First-principles data

With RPBE//r2SCAN+rVV10, we obtain for the removal of one surface atom as Al(g) on initially clean Al(100) after adsorption of 0.8 Br atoms per nm² (1.27 nm² cell) (remark: not checked against measurements; an upper bound) a removal energy (at the easiest site found, with any ligands taken from the surface) of 3.30 eV.
With PBEsol, we obtain for the band of the umbrella of CH3 bonded to C (6 modes per cell) at the reacting site after the step Si-H* + Mo(NtBu)2(NMe2)2 → Si-Mo(NtBu)2(NMe2)* + HNMe2 on Si(100)-(2×1):H with one H bonded to each Si of every dimer (1.2 nm² cell) (remark: not checked against measurements; the product may have lower forms) an infrared intensity (per cell, field normal to the surface) of 13 km/mol.
With PW6B95-D3(BJ)//ωB97X-D3(BJ), we obtain for the protolytic elimination of HF from Mo(OH)F₅ + H₂O to form Mo(OH)₂F₄ in the gas phase (remark: the same calculation in ωB97M-V missed its lab check on transition metals' reaction enthalpies) a reaction enthalpy at 298 K of 7.1 kJ/mol.
With r2SCAN, we obtain for a surplus Ir atom in BPSG with three B and two P atoms per 14 Si atoms (charge +1, mean over cells' lowest sites) (remark: the glass is a bond-switching model) a Bader charge of Ir of 0.66 e and a net spin moment of 2 μB.
Calculations on cleavage through a sheet of Sn on Cu sites in the (111) plane of Cu [Fm-3m] (2.01 Sn per nm² or 1 per 9 primitive cells of the plane, neutral cell, cut between atomic planes 2.06 Å apart) with r2SCAN yield a rigid separation energy (at a rigid opening of 0.25 Å) of 0.263 J/m², a rigid separation energy (at a rigid opening of 0.45 Å) of 0.644 J/m², a rigid separation energy (at a rigid opening of 0.65 Å) of 1.037 J/m², a rigid separation energy (at a rigid opening of 0.9 Å) of 1.471 J/m², a rigid separation energy (at a rigid opening of 1.4 Å) of 2.087 J/m² and a rigid separation energy (at a rigid opening of 2.2 Å) of 2.560 J/m².
With r2SCAN ΔSCF on HSE06 geometries, we obtain for an O atom (bonded to 1 H at 0.99 Å, 1 Zn at 1.98 Å and 1 In at 2.01 Å; bonded to the added H; 0.9 Å into the amorphous InGaZnO4 from the interface) at a Ga vacancy with added H (charge 0; 1.3 Å into the amorphous InGaZnO4 from the interface) in a stack of a-SiO₂/a-InGaZnO₄ stack (model 2) (remark: atoms' shifts narrowly missed their lab check; one small model of the interface; includes a wider rearrangement of the stack; atoms move off their sites) a core-level O 1s binding-energy shift (relative to the mean line inside the amorphous InGaZnO4 without the defect) of 0.64 eV.
With RPBE, we obtain for a dangling bond of Ge3≡Ge• type near the Ge(001)/GeO₂ interface (0.9 Å into the Ge from interface 1, total charge 0, reaction: Ge-F + H2O → Ge-OH + HF) (remark: one path at one site in one model; not checked against measurements) an energy of the initial state relative to the neutral passivated site alone and H2O in the gas of 0.38 eV and an energy of the final state relative to the neutral passivated site alone and H2O in the gas of 0.51 eV.
Calculations on an In atom (bonded to 6 O; 3.37 Å from the defect) at interstitial H (charge -1; as H on metal; nearest metals Zn at 1.6 Å, In at 1.9 Å, Zn at 2.4 Å, Zn at 2.5 Å and Ga at 2.9 Å) in a-In–Ga–Zn–O with cation ratio In:Ga:Zn = 2:1:3 with r2SCAN (remark: not checked against measurements; a learned potential made the glass; usually not the lowest form at this charge; without the cell's charged background, about 0.2 eV higher per unit of positive charge; with the core hole its sign may differ) yield an initial-state In 1s binding-energy shift (relative to its element's mean in the defect-free film) of 0.04 eV and an initial-state In 1s binding-energy shift (relative to the same atom without the defect) of 0.11 eV.